First-principles data

Compound; Symmetry; Method; net magnetization [μ_B/atom]
AuAlTe2; Ibam; r2SCAN+D4; 0.00
Rb2K2BeP2; R-3m; r2SCAN+rVV10; 0.00
ordered Zr0.5Ti0.5Nb4; R3m, no. 160; DFT (r2SCAN); 0.00
CsKS; Pnma, no. 62; DFT-PBEsol; 0.00
PbLuCuS3; Cmcm, no. 63; DFT (r2SCAN); 0.00
Cs2Mo3S3; P-6m2, no. 187; r2SCAN+rVV10; 0.00
RbK2Bi; P63/mmc, no. 194; r2SCAN+rVV10; 0.00
Na7HgCd; F222, no. 22; DFT (r2SCAN); 0.00